First-principles data

| Formula | Case | Method | Remark | Result |
|---|---|---|---|---|
| amorphous InGaZnO4 | O atom (bonded to 1 In, 1 Ga and 2 Zn at 1.86 to 2.18 Å), defect-free, quenched sample 3 | r2SCAN with semicore states | such values missed their lab check; a learned potential made the glass | NQCC C_Q for ¹⁷O -2.05 MHz |
| the aqueous conversion of [Zr(O2)(OH)2(H2O)2] (trigonal prismatic, singlet, ligand bound by 2 O) to [Zr(HO2)(OH)3(H2O)2] (octahedral, singlet, ligand bound by 1 O, protonated at O) | balanced by liquid water; ligand, in any protonation state: peroxide | ωB97M-V/SMD//B3LYP-D4 with 12 explicit outer waters and a learned potential's vibrations | not checked against measurements; unsure by about 10 kJ/mol | standard Gibbs energy change (ΔG°, 25 °C) 1.0 kJ/mol |
| Si (silicon) | substitutional tantalum atom, charge 0, spin 1/2, about D2d symmetry, nucleus: Si with 4 Si at 2.35 to 2.36 Å, 5.98 Å from the atom with the most spin, mean of 8 alike | DD-PBE0 on HSE06 geometries | - | Voronoi atomic spin population ρ 0.004 electrons |
| zircon (ZrSiO₄) | phosphorus-on-silicon substitution complexed with a zirconium vacancy, charge -3, C2v symmetry, local vibrational mode: the highest of 2 | PBEsol at r2SCAN's lattice | its lab check passed, but had no case like this | harmonic frequency 1170 1/cm |